| crystal | symmetry | system | theory | remark | electron effective mass m* [m_0] |
|---|---|---|---|---|---|
| BaCuAs | P213 | - | DFT-LDA | doubtful | 0.33 |
| trigonal Sn3S5Se | P31m | freestanding sheet, 2 layers | HISS | - | 0.35 |
| cubic spinel Zn2GeO4 | Fd-3m | - | GGA-PBEsol | - | 0.23 |
| rhombohedral SnSiS3 | R3c | - | AK13 | doubtful | 1.07 |
| BaSrCd2Cr4O16 | P-4m2 | - | r²SCAN+rVV10 | doubtful | 4.54 |
| Cr2Ga2Se3S3 | Cm | - | vdW-DF2 | - | 0.87 |
| In2GaP2Sb | I-4m2 | - | r²SCAN | - | 0.05 |
| monoclinic CrAgO3F | C2/m | - | HSEsol | - | 2.87 |
| Al5As3Sb2 | R3m | - | r²SCAN+SOC | doubtful | 0.13 |
| rhombohedral lanthanum gold oxide (LaAuO) | R-3m | - | GGA-PBEsol | - | 0.60 |
| tetragonal ordered YSb2O4Br0.5Cl0.5 | I4/mmm | - | TPSS | - | 0.25 |
| monoclinic SnZrSSe3 | Pm | freestanding sheet, 2 layers | MS0 | - | 0.64 |
| Y2CI2 | R-3m | sheet, 1 layer | vdW-DF2 | - | 0.34 |
| orthorhombic ordered Ba0.5Sr0.5ZnO2 | Amm2 | - | WC | - | 0.31 |
| rhombohedral ordered ZrSe0.25S1.75 | R3m | - | DFT-LDA | doubtful: the gap is so narrow that the bands may be inverted | 0.24 |
| hexagonal CdBaOS | P63mc | - | GGA-PBEsol | - | 0.24 |